## SnSi3Ge4 [P-43m]
LDA+SOC results
remark: doubtful: it includes the strain energy of another functional's geometry
enthalpy of mixing ΔH_mix from the F-43m end members SiGe and SnGe: 35.29 meV per atom

## Sn3SiGe4 [P-43m]
MACE-MPA-0 (machine-learned potential) results
enthalpy of mixing ΔH_mix from the F-43m end members SiGe and SnGe: 39.08 meV per atom

## SnSiGe2 [P-4m2]
SevenNet-0 (machine-learned potential) results
enthalpy of mixing ΔH_mix from the F-43m end members SiGe and SnGe: 23.55 meV per atom